crystal & symmetry & case & theory & remark & result \\
\hline
orthorhombic Co3In3P4 & Cmc2_1, No. 36 & - & r2SCAN+rVV10 & the magnetic order is undecided & magnetic moment 0.0 μB/atom \\
hexagonal FeGaB & P-6m2, No. 187 & - & r²SCAN & - & E_f -0.1 eV/atom \\
Sn(OH)Br & R-3 & - & r2SCAN+rVV10 & - & atomic volume 24 A^3/atom \\
CrRu4Ga3 & I4/mmm & (001) surface & GGA-PBEsol & - & work function φ 4.4 eV \\
AsS2 & P21 & - & r2SCAN+rVV10 & - & bulk elastic modulus 18 GPa \\
orthorhombic Sr2YCoO5 & Pbcm, No. 57 & - & r2SCAN+U & - & atomic volume 14 A^3/atom \\
monoclinic LiNiVO4 & C2/c, No. 15 & - & r2SCAN+U & - & highest magnetic moment on any atom 1.68 Bohr magnetons; magnetization 0.00 T; energy of the lowest non-ferromagnetic order relative to the ferromagnetic state -1.3 meV per magnetic atom \\
triclinic ScGeNbO6 & P-1, No. 2 & - & r²SCAN & - & E_f -2.8 eV/atom \\
orthorhombic Mn3Zn2Ge5 & Cmcm, No. 63 & - & r²SCAN & - & density 6.32 g/cm³; ΔE vs. competing phases 52 meV atom⁻¹; cohesion energy 3.25 eV/atom; density of states at the Fermi energy 0.29 per eV per atom \\
LiAgAl2Te4 & Pc & - & HSE06, with r2SCAN's spin-orbit correction & - & calculated absorber band gap in the cell 2.59 eV \\
orthorhombic AuTaSe & Pnma, No. 62 & - & r2SCAN+rVV10 & - & atomic volume 21 A^3/atom \\
monoclinic Ru2O5 & C2/c, No. 15 & (11-1) surface plane & r²SCAN & - & surface energy σ 1.1 J/m^2 \\